Simulation summary

Compound; Functional; Remark; Result
hexagonal GaN(11-20) grown on Rb2Se(110); r2SCAN+rVV10; -; "W_sep 0.711 J/m^2; minimum atom–atom distance between film and substrate 2.46 angstrom; interfacial dipole shift 1.60 eV"
trigonal GeO2(10-10) grown on NiPS3(001); r2SCAN+rVV10; -; "W_sep 0.248 J/m^2; minimum atom–atom distance between film and substrate 3.17 angstrom; interfacial dipole shift 0.0284 eV"
R-3m PtCoO2(0001) on Pm-3m LiTl(110), fit 3; r2SCAN+rVV10; -; "W_sep 3.75 J/m^2; minimum atom–atom distance between film and substrate 2.44 angstrom; ΔΦ (PtCoO2 relative to LiTl) 1.55 eV"
interface between Ta(110) and bixbyite-type Y2O3(110); r2SCAN+rVV10; this method failed a lab check: a work of adhesion's change between two substrates; "W_sep 1.80 J/m^2; W_ad (capped at 2γ_metal) 1.80 J/m^2; wetting angle θ 112 °"